First-principles data

When ScAgS$_{2}$ (P3m1) (element: Ag) is calculated with r2SCAN+rVV10, the lowest frequency by r2SCAN with dispersion forces among the optical phonons at the zone's centre and the waves that double the cell is 15 cm⁻¹.
When Ba$_{2}$PI (R$\bar{3}$m) (element: Ba) is calculated with r2SCAN+rVV10, the lowest frequency by r2SCAN with dispersion forces among the optical phonons at the zone's centre and the waves that double the cell is 34 cm⁻¹.
When ScMg$_{2}$CuTe$_{4}$ (I$\bar{4}$2m) (element: Cu) is calculated with r2SCAN+rVV10, the lowest frequency by r2SCAN with dispersion forces among the optical phonons at the zone's centre and the waves that double the cell is 31 cm⁻¹.